Computed values

| Compound | Symmetry | Case | Method | Remark | Result |
|---|---|---|---|---|---|
| alpha-Al2O3 | R-3c | Ga on Al's site next to Si on Al's site, charge 0, spin 1/2, about C3 symmetry, nucleus: Si with 6 O at 1.81 to 1.82 Å, part of the defect, 2.9 Å from the atom with the most spin | HSE06 | this charge is never the stable one; the isotropic part lacks core polarization | smallest-magnitude principal value of the ²⁹Si hyperfine tensor 2.41 MHz; intermediate-magnitude principal value of the ²⁹Si hyperfine tensor 3.83 MHz; largest-magnitude principal value of the ²⁹Si hyperfine tensor 3.83 MHz |
| monoclinic Ga$_2$O$_3$ | - | W dopant on a Ga site (W$_{\mathrm{Ga}}$), octahedral Ga site, charge state +2, 1 unpaired electron | r2SCAN | - | W displacement from the ideal lattice site 0.02 angstrom |
| aqueous [WO3(C2H4NO2)2]²⁻ | - | distorted octahedral, singlet, ligand bound by 2 amine N and 1 carboxyl O; ligand, in any protonation state: glycinate | B3LYP-D4/C-PCM with no outer waters | - | distance from the W center to the coordinated carboxyl oxygen 2.186 angstrom; shortest amine N–W bond 2.323 angstrom; maximum W–N_amine distance 2.397 angstrom; d$_{min}$(W=O) 1.770 angstrom; longest bond length from W to oxo 1.779 angstrom |
| bixbyite In$_2$O$_3$ | Ia$\bar{3}$, No. 206 | As dopant on an O site (As$_{\mathrm{O}}$), total magnetic moment 0 μB for q = +5 and 1 μB for q = +4, metastable configuration at q = +5 | DD-r2SCAN | it has rearranged away from the named sites; one charge is never the lowest (negative U); an unsure charge correction; one vibration describes it poorly; the host also self-traps holes; such barriers missed their lab check, and real ones can be far lower | classical thermal barrier for hole capture from the 1D configuration-coordinate model, starting charge state +4 0.07 eV |
| Si–O scission in SiF$_3$-OH by H$_3$PO$_4$(aq) | - | 3 additional explicit H₂O, etchant at 1 mol L⁻¹, associative reaction path | r2SCAN-D4/SMD//B3LYP-D4 | this method missed its lab check; rough, as its top isn't a saddle | maximum Gibbs energy rise from the reactants or any minimum to a later transition state at 25 °C 36.6 kJ mol⁻¹; base-10 logarithm of the per-bond Eyring rate in s⁻¹ at 25 °C and an etchant concentration of 1 mol L⁻¹ 6.4 |
| the reaction SiH2Cl2* → SiH2Cl* + Cl* on Ni/Si-terminated NiSi(111) precovered with 8.6 CO per nm² | - | 1.16 nm² cell | optB88-vdW//rev-vdW-DF2 | the same calculation in rev-vdW-DF2 missed its lab check on clean surfaces' barriers; the surface itself rearranges; the barrier may be too high, as the path starts above the reactants' lowest state; the layer rearranges into a higher form than its reference, and a lower one may exist | E$_{TS}$ − E$_{IS}$, with the adsorbed reactant as initial state 3.26 eV |
| reaction Ru(acac)2* → Ru(CH3C(O)CHC(CH2)O)(acac)* + H* on Al/Ru-terminated RuAl(110) | - | acac: acetylacetonate | r2SCAN+rVV10//rev-vdW-DF2 | the same calculation in rev-vdW-DF2 missed its lab check; the slab's lower magnetic state isn't used | E$_{TS}$ − E$_{IS}$, with the adsorbed reactant as initial state 0.60 eV |
| BH$_3$* + F* → BH$_2$* + HF* over Ru(0001) at an F precoverage of 11.8 per nm² | - | slab cell with a surface area of 1.02 nm² | optB88-vdW//rev-vdW-DF2 | not checked against measurements; an adsorbed state may be short-lived | reaction energy at infinite separation of the adsorbed species -0.91 eV |
| freestanding ZrO$_2$ membrane with (101) faces and 12 cation layers, derived from the polar oIII polymorph (Pca2_1) | - | polar axis along c, clean surfaces, labeled by the as-cut polarization | r2SCAN+rVV10 | not checked against measurements; the film left that phase as it relaxed, and what it became depends on the search | vertical distance from cation layer 7 to cation layer 8, counted from the surface with positive bound charge 1.581 angstrom; vertical distance from cation layer 8 to cation layer 9, counted from the surface with positive bound charge 2.088 angstrom; vertical distance from cation layer 9 to cation layer 10, counted from the surface with positive bound charge 1.527 angstrom; vertical distance from cation layer 11 to cation layer 12, counted from the surface with positive bound charge 1.333 angstrom |
| IrAl | Pm$\bar{3}$m, No. 221 | O at a vacancy of Ir near Ir on Al's site | LAK + defect scattering theory | not checked against measurements; spin-orbit coupling would change it | dilute-limit defect resistivity per at.% 127 μΩ cm per at.% |
| individual Al adatom at the Re(0001) B-step with triangular microfacets | - | - | transition-state theory on RPBE with r2SCAN+rVV10's prefactor | the same calculation in r2SCAN+rVV10 missed its lab check on barriers | k$_{hop}$,down per path (T = 25 °C) 410000 s⁻¹; k$_{hop}$,down per path (T = 100 °C) 1.1e+07 s⁻¹; k$_{hop}$,down per path (T = 250 °C) 4.3e+08 s⁻¹; k$_{hop}$,down per path (T = 400 °C) 3.3e+09 s⁻¹ |
| Si vacancy near the SiO$_2$/4H-SiC(1$\bar{1}$00) interface | - | in 4H-SiC, d = 5.5 Å from interface 1, site CN = 4 (C) | HSE06 | one site in one model; this method missed its lab check | (-2/-3) charge transition level above the VBM of amorphous SiO$_2$ 5.08 eV; CTL (-2/-3) depth below the a-SiO$_2$ CBM 2.40 eV |